The etch step (*O)2HfF2 + HCl(g) → (*O)HfClF2···*OH (HCl adding across the Hf-O back bond; once the site has reacted with 1 HF; Hf in place of the reacting Si atom; the site also has a dative bond to *OH) on α-cristobalite SiO2(101) surface with 4.9 single silanols/nm² (periodic slab with a lateral area of 1.63 nm²) was studied in r²SCAN+rVV10, where its change in the cell's outward dipole (with the products adsorbed, from the surface before the step) equals -0.21 e Å. Within r²SCAN+rVV10, the etch step (*Si)3SiF + NH3(g) → (*Si)3Si(NH2) + HF(g) (NH3 replacing F) on slab of Si(111) whose top-layer atoms are each capped with one F (periodic slab with a lateral area of 1.15 nm²) is found to have a change in the cell's outward dipole (after the step, with any gaseous product gone, from the surface before the step) of 0.36 e Å. The etch step (*N)2(*NH)SiBr + HF(g) + H2O(g) → (*N)2(*NH)SiF + HBr(g) + H2O(g) (HF replacing Br, with H2O as the proton's relay) on β-Si3N4(0001) with 6.0 NH2 and 6.0 NH per nm² (1.50 nm² cell) was studied in r²SCAN+rVV10, where its change in the cell's outward dipole (after the step, with any gaseous product gone, from the surface before the step) equals 0.05 e Å.